DFT results

* LaTa3O9 (Pnma): r2SCAN net moment 0.0 μB per atom
* orthorhombic Sr4IrZn3 (Pmm2, no. 25): PBEsol net moment 0.0 μB per atom
* triclinic K8Ag8Bi7AlCl40 (P-1, no. 2): HSEsol net moment 0.0 μB per atom
* cubic NiGeSi (F-43m, no. 216): r2SCAN net moment 0.0 μB per atom
* tetragonal Ag4In (I4/m, no. 87): r2SCAN net moment 0.0 μB per atom
* trigonal Hf5ZrN6 (P3m1, no. 156): r2SCAN net moment 0.0 μB per atom
* trigonal CaMg2N2 (P-3m1, no. 164): r2SCAN+rVV10 net moment 0.0 μB per atom
* monoclinic Sr15Cu8CdO24 (C2, no. 5): r2SCAN+U net moment 0.0 μB per atom
* trigonal Ni25Si9 (P-3, no. 147): LDA net moment 0.0 μB per atom
* triclinic SrPd7Se16O40 (P-1, no. 2): HSE06+D3 net moment 0.0 μB per atom
* orthorhombic HfZr2Ir3 (Immm, no. 71): r2SCAN net moment 0.0 μB per atom
* CdZn4O5 (I-4m2): r2SCAN net moment 0.0 μB per atom
* tetragonal Th3Ga2 (P4/mbm, no. 127): r2SCAN (remark: the magnetic order is undecided) net moment 0.2 μB per atom
* cubic CaPd6As (Fm-3m, no. 225): r2SCAN net moment 0.0 μB per atom
* ZrRuSi (P-62m): PBEsol net moment 0.0 μB per atom
* MgZnTeS (P3m1): r2SCAN+rVV10 net moment 0.0 μB per atom